harmonic transition-state theory on optB88-vdW//rev-vdW-DF2 run on the reaction cyclo[CH(SiH3)CHCHCHCH]* → (Cp)* + SiH3* on Si-terminated C49-TiSi2(021) (axes a < c < b) (remark: the same calculation in rev-vdW-DF2 missed its lab check on barriers; the barrier may be too low, as DFT didn't follow the whole path) finished: log10 of the forward rate constant in s⁻¹ (200 °C) = 3.0, log10 of the forward rate constant in s⁻¹ (300 °C) = 4.9, log10 of the forward rate constant in s⁻¹ (400 °C) = 6.3, log10 of the backward rate constant in s⁻¹ (300 °C, per site at unit coverages) = 1.5, log10 of the reaction probability per collision from the gas (300 °C) = -2.5
ωB97M-V/C-PCM//B3LYP-D4 run on acid hydrolysis of the Hf–O bond in the HfO2 cluster model Hf(OH)3-OHf(OH)3 by aqueous H3O⁺, no further explicit waters, etchant at 1 mol/L, hydrolysis (remark: this method missed its lab check; the change with temperature is unreliable; the metal has fewer neighbors than in many solids, so may react far more easily than its film; the metal may hold too few waters; with so few waters the separated reactants lie too high, so the etchant seems too reactive; ωB97M-V's barriers on metals are below measured ones; forms with a further bridge, which can be much lower, were left out) finished: log10 of the Eyring rate per bond in s⁻¹ (80 °C, 1 mol/L of etchant) = -3.2, log10 of the Eyring rate per bond in s⁻¹ (160 °C, 1 mol/L of etchant) = -0.4
r²SCAN+rVV10 run on Mo(CO)6 adsorbed on bare NiAl(110), coverage 1.08 per nm², intact (remark: at best metastable, as a reacted form is lower in r2SCAN+rVV10) finished: deformation energy of the surface = 0.52 eV, deformation energy of the adsorbate = 2.55 eV, interaction energy of the deformed adsorbate and surface = -4.07 eV, nonlocal dispersion term of the adsorption energy = -0.76 eV
ωB97X-D3(BJ) run on gaseous CuCl(SMe2)⁻, doublet, rearranged, anion of: chloro(dimethyl sulfide)copper finished: Hirshfeld charge on the Cu atom = 0.34 e, Hirshfeld charge on the Cl atom = -0.54 e, Hirshfeld spin population on the Cu atom = 0.47, Hirshfeld spin population on the Cl atom = 0.05